DFT results

compound	symmetry	case	functional	remark	net unpaired spin on all aluminum atoms combined [electrons]	net unpaired spin on all germanium atoms combined [electrons]	net unpaired spin on all oxygen atoms combined [electrons]
alpha-Al2O3	R-3c	Ge on Al's site, charge -2, spin 1/2, about C3 symmetry	DD-PBE0 on HSE06 geometries	this charge is never the stable one	0.08	0.56	0.36